optB88-vdW predicts that SrAgBi [P63/mmc] has a lowest q = 0 optical phonon frequency ν_opt (minus sign if imaginary) of -39.82 1/cm.
DFT-PBEsol gives WAs2 [C2/m] (+1% uniaxial strain along [010]) a volume of 16.8 Å3/atom.
MS1 predicts that TiCu₃ [Pm-3m, No. 221] (remark: doubtful: it includes the strain energy of another functional's geometry) has a ΔE_f of 0.07 eV atom⁻¹.
DFT-PBEsol predicts that Ti₃NbW₂Al₂ [I4mm, No. 107] has a ΔE_f of -0.26 eV atom⁻¹.
PBEsol+DMFT gives Ni2CrS4 [I-42m] a highest long-lived on-site d-electron moment in the paramagnetic (PM) phase of 0.238 μ_B, a largest instantaneous d-shell moment m_inst of 1.885 μ_B and a QP mass enhancement of 1.400.
MACE-MPA-0 (machine-learned potential) predicts that FeMo₃Al₂ [P3m1, No. 156] (remark: not the ground state) has a volume of 14.4 Å3/atom.
hybrid DFT (HSE06) gives LiIrTe₂ [P-3m1, No. 164] (+6.75% [11-20]/[1-100] shear strain) a computed band gap E_g of 0.28 eV.
DFT (r2SCAN) gives Sc3TiIr4 [P4/mmm] a ρ(300 K) of 13.8 μΩ·cm.
hybrid DFT (HSE06) gives VZr₂S₃Se₃ [P3m1, No. 156] (remark: doubtful) a computed band gap E_g of 0.54 eV.
MS-PBEl gives K₂Na₂SeTe [P4mm, No. 99] (remark: doubtful) a harmonic mean of the directional hole effective masses of 0.945 m_0.
DFT (LDA) predicts that ZnY₂Sc [P4/mmm, No. 123] has a near-Fermi-level density of states (DOS, window half-width ≈ 0.2 eV) of 1.444 states/eV per atom and a mean carrier speed at the Fermi energy of 2.078 10⁵ m/s.
rMGGAC predicts that BiSeO [I4/mmm, No. 139] has a harmonic mean of the directional hole effective masses of 0.371 m_0.